| Formula | Space group | System | Functional | Remark | Result |
|---|---|---|---|---|---|
| Pt5CdP | P4/mmm | r2SCAN structure | PBEsol + Boltzmann transport with a constant mean free path | the same calculation in r2SCAN missed its lab check | single-band carrier concentration at 295 K from the absolute value of the mean R_H 1.46 ×10²² cm⁻³; Hall mobility μ_H at 295 K per nanometer of mean free path 2.81 cm²/Vs |
| Nb7P4 | C2/m | r2SCAN structure, axes b < c < a | PBEsol + Boltzmann transport with a constant mean free path | the same calculation in r2SCAN missed its lab check | single-band carrier concentration at 295 K from the absolute value of the mean R_H 2.12 ×10²² cm⁻³; Hall mobility μ_H at 295 K per nanometer of mean free path 1.37 cm²/Vs |
| hexagonal La3MgBi5 | #193 | r2SCAN structure | LAK + Boltzmann transport with a constant mean free path | the same calculation in r2SCAN missed its lab check; without dispersion, so weakly bound layers or chains may lie too far apart | single-band carrier concentration at 295 K from the absolute value of the mean R_H 2.24 ×10²² cm⁻³; Hall mobility μ_H at 295 K per nanometer of mean free path 0.914 cm²/Vs |
| A7 P | R-3m | r2SCAN structure | LAK + Boltzmann transport with a constant mean free path | the same calculation in r2SCAN missed its lab check; without dispersion, so weakly bound layers or chains may lie too far apart; the mean Hall coefficient's sign depends on the scattering that is assumed | single-band carrier concentration at 295 K from the absolute value of the mean R_H 0.395 ×10²² cm⁻³; Hall mobility μ_H at 295 K per nanometer of mean free path 2.91 cm²/Vs |
| 1T-CoTe2 | - | r2SCAN structure | PBEsol + Boltzmann transport with a constant mean free path | the same calculation in r2SCAN missed its lab check; without dispersion, so weakly bound layers or chains may lie too far apart; so anisotropic that a polycrystal's value can lie far from the mean | single-band carrier concentration at 295 K from the absolute value of the mean R_H 2.15 ×10²² cm⁻³; Hall mobility μ_H at 295 K per nanometer of mean free path 1.88 cm²/Vs |
| ZrAl3-type Pd3In | - | r2SCAN structure | HSE06 + Boltzmann transport with a constant mean free path | the same calculation in r2SCAN missed its lab check | single-band carrier concentration at 295 K from the absolute value of the mean R_H 0.604 ×10²² cm⁻³; Hall mobility μ_H at 295 K per nanometer of mean free path 3.45 cm²/Vs |
| Mg3Hg | P63/mmc | r2SCAN structure | r2SCAN+SOC + Boltzmann transport with a constant mean free path | the same calculation in r2SCAN missed its lab check | single-band carrier concentration at 295 K from the absolute value of the mean R_H 0.950 ×10²² cm⁻³; Hall mobility μ_H at 295 K per nanometer of mean free path 3.10 cm²/Vs |
| LiCa2Ge3 | Pnnm | r2SCAN structure, axes c < a < b | LAK + Boltzmann transport with a constant mean free path | the same calculation in r2SCAN missed its lab check; so anisotropic that a polycrystal's value can lie far from the mean; numerically unsure, as it hardly conducts in one direction | single-band carrier concentration at 295 K from the absolute value of the mean R_H 0.635 ×10²² cm⁻³ |
| ThCr2Si2-type BaRu2As2 | I4/mmm | r2SCAN structure | r2SCAN+SOC + Boltzmann transport with a constant mean free path | the same calculation in r2SCAN missed its lab check | single-band carrier concentration at 295 K from the absolute value of the mean R_H 2.36 ×10²² cm⁻³; Hall mobility μ_H at 295 K per nanometer of mean free path 0.986 cm²/Vs |
| SrNi2Sb2 | I4/mmm | r2SCAN structure | PBEsol + Boltzmann transport with a constant mean free path | the same calculation in r2SCAN missed its lab check | single-band carrier concentration at 295 K from the absolute value of the mean R_H 4.22 ×10²² cm⁻³; Hall mobility μ_H at 295 K per nanometer of mean free path 1.03 cm²/Vs |
| orthorhombic Ni5Al3 | #65 | r2SCAN structure, axes c < a < b | r2SCAN + Boltzmann transport with a constant mean free path | this method missed its lab check | single-band carrier concentration at 295 K from the absolute value of the mean R_H 2.09 ×10²² cm⁻³; Hall mobility μ_H at 295 K per nanometer of mean free path 2.37 cm²/Vs |
| LiHg3 | P63/mmc | r2SCAN structure | LAK + Boltzmann transport with a constant mean free path | the same calculation in r2SCAN missed its lab check | single-band carrier concentration at 295 K from the absolute value of the mean R_H 3.53 ×10²² cm⁻³; Hall mobility μ_H at 295 K per nanometer of mean free path 1.28 cm²/Vs |
| monoclinic Pd13Ga5 | #12 | r2SCAN structure, axes b < c < a | LAK + Boltzmann transport with a constant mean free path | the same calculation in r2SCAN missed its lab check | single-band carrier concentration at 295 K from the absolute value of the mean R_H 4.08 ×10²² cm⁻³; Hall mobility μ_H at 295 K per nanometer of mean free path 0.729 cm²/Vs |
| tetragonal Ta5Ge3 | #140 | r2SCAN structure | r2SCAN+SOC + Boltzmann transport with a constant mean free path | the same calculation in r2SCAN missed its lab check; the mean Hall coefficient's sign depends on the scattering that is assumed | single-band carrier concentration at 295 K from the absolute value of the mean R_H 1.38 ×10²² cm⁻³; Hall mobility μ_H at 295 K per nanometer of mean free path 1.11 cm²/Vs |
| rhombohedral Sr2N | #166 | r2SCAN structure | PBEsol + Boltzmann transport with a constant mean free path | the same calculation in r2SCAN missed its lab check; without dispersion, so weakly bound layers or chains may lie too far apart; so anisotropic that a polycrystal's value can lie far from the mean | single-band carrier concentration at 295 K from the absolute value of the mean R_H 1.57 ×10²² cm⁻³; Hall mobility μ_H at 295 K per nanometer of mean free path 1.08 cm²/Vs |
| hexagonal ZrCuGa | #194 | r2SCAN structure | PBEsol + Boltzmann transport with a constant mean free path | the same calculation in r2SCAN missed its lab check; the lattice has imaginary phonons at 295 K in one or more functionals | single-band carrier concentration at 295 K from the absolute value of the mean R_H 2.95 ×10²² cm⁻³; Hall mobility μ_H at 295 K per nanometer of mean free path 2.00 cm²/Vs |
| orthorhombic LaNiSn2 | #63 | r2SCAN structure, axes a < c < b | PBEsol + Boltzmann transport with a constant mean free path | the same calculation in r2SCAN missed its lab check | single-band carrier concentration at 295 K from the absolute value of the mean R_H 2.12 ×10²² cm⁻³; Hall mobility μ_H at 295 K per nanometer of mean free path 1.63 cm²/Vs |
| trigonal YAl2Si2 | #164 | r2SCAN structure | HSE06 + Boltzmann transport with a constant mean free path | the same calculation in r2SCAN missed its lab check; so anisotropic that a polycrystal's value can lie far from the mean | single-band carrier concentration at 295 K from the absolute value of the mean R_H 0.980 ×10²² cm⁻³; Hall mobility μ_H at 295 K per nanometer of mean free path 3.59 cm²/Vs |
| orthorhombic TaPt2 | #63 | r2SCAN structure, axes c < b < a | r2SCAN + Boltzmann transport with a constant mean free path | this method missed its lab check | single-band carrier concentration at 295 K from the absolute value of the mean R_H 4.95 ×10²² cm⁻³; Hall mobility μ_H at 295 K per nanometer of mean free path 0.798 cm²/Vs |
| tetragonal TlCu2S2 | #139 | r2SCAN structure | LAK + Boltzmann transport with a constant mean free path | the same calculation in r2SCAN missed its lab check; so anisotropic that a polycrystal's value can lie far from the mean | single-band carrier concentration at 295 K from the absolute value of the mean R_H 1.63 ×10²² cm⁻³; Hall mobility μ_H at 295 K per nanometer of mean free path 1.74 cm²/Vs |
| tetragonal Bi2PdO4 | #108 | r2SCAN structure | r2SCAN+SOC + Boltzmann transport with a constant mean free path | the same calculation in r2SCAN missed its lab check; it has a gap, or nearly one, in some functional, so may be no metal | single-band carrier concentration at 295 K from the absolute value of the mean R_H 0.609 ×10²² cm⁻³; Hall mobility μ_H at 295 K per nanometer of mean free path 1.42 cm²/Vs |
| hexagonal Lu5Sn3 | #193 | r2SCAN structure | r2SCAN+SOC + Boltzmann transport with a constant mean free path | the same calculation in r2SCAN missed its lab check; may not be converged | single-band carrier concentration at 295 K from the absolute value of the mean R_H 0.593 ×10²² cm⁻³; Hall mobility μ_H at 295 K per nanometer of mean free path 2.56 cm²/Vs |
| monoclinic Bi5Cu4S10 | #12 | r2SCAN structure, axes b < c < a | LAK + Boltzmann transport with a constant mean free path | the same calculation in r2SCAN missed its lab check; so anisotropic that a polycrystal's value can lie far from the mean | single-band carrier concentration at 295 K from the absolute value of the mean R_H 0.360 ×10²² cm⁻³; Hall mobility μ_H at 295 K per nanometer of mean free path 2.65 cm²/Vs |
| orthorhombic Sr3Al2Si2 | #71 | r2SCAN structure, axes a < b < c | HSE06 + Boltzmann transport with a constant mean free path | the same calculation in r2SCAN missed its lab check; so anisotropic that a polycrystal's value can lie far from the mean | single-band carrier concentration at 295 K from the absolute value of the mean R_H 8.40 ×10²² cm⁻³; Hall mobility μ_H at 295 K per nanometer of mean free path 0.171 cm²/Vs |